Calculated properties

| Formula | Symmetry | System | Method | Remark | Result |
|---|---|---|---|---|---|
| Li₂SrSiO₄ | No. 152 | - | r2SCAN, of the electrons alone, at long wavelengths | - | RI 1.681; birefringence δ 0.005 |
| YCl₃ | No. 12 | - | HSE06 hybrid DFT | - | computed band gap 5.92 eV |
| ordered AuBr₀.₅Cl₀.₅ | No. 51 | - | DD-RSH-CAM with spin-orbit coupling | - | computed lowest direct band-to-band transition energy minus band gap in DD-RSH-CAM 0.14 eV |
| NdZnPO | No. 166 | - | HSE06 hybrid DFT | 4f levels left out | computed minimum direct band gap 1.94 eV |
| Li₆AgBiO₆ | No. 166 | - | r2SCAN meta-GGA | - | electronic part of the relative permittivity at the r²SCAN level 4.44 |
| CsK₄LiSb₂ | No. 194 | - | r2SCAN+rVV10 with independent particles and HSE06's gap, at long wavelengths | - | long-wavelength birefringence in the independent-particle approximation 0.135; zero-frequency IPA refractive index n(0) 2.44 |
| In₂ZrSi₃O₉ | No. 176 | - | r2SCAN meta-GGA | - | effective mass of electrons 1.08 m_0 |
| Zr(SCN)₂S | No. 2 | - | r2SCAN+rVV10 | - | average volume per atom 21.1 Å3/atom |
| LiZnNb₃O₉ | No. 158 | - | HSE06, on the structure from r2SCAN, of the electrons alone, at long wavelengths | - | n_HSE06 2.202; birefringence Δn calculated with HSE06 0.067 |
| La2PtO2 | P-3m1 | - | r2SCAN meta-GGA | - | shear modulus of elasticity 39.7 GPa; Young's modulus 105 GPa |
| Si₂P₄O₃F₂ | No. 4 | - | HSE06 hybrid DFT | - | computed minimum direct band gap 1.24 eV |
| HgGaBSe₄ | No. 7 | gap: G0W0, wavelength: 589, thickness: 500 | r2SCAN+rVV10 | - | computed Kane energy parameter of the lowest vertical band-to-band transition 4.55 eV |